## monoclinic hafnia (P21/c, no. 14), sulfur–silicon complex (S_O–Si_Hf), charge -1, spin 1/2, on the O site with 4 Hf at a mean 2.20 Å, about C1 symmetry, nucleus: S with 1 Si at 2.26 Å and 3 Hf at 2.46 to 2.50 Å, part of the defect, 2.26 Å from the atom with the most spin
hybrid DFT (HSE06) results
remark: this charge is never the stable one; the isotropic part lacks core polarization
A_iso(³³S): 125 MHz
anisotropic ³³S hyperfine parameter b (A∥ = a + 2b): 4.54 MHz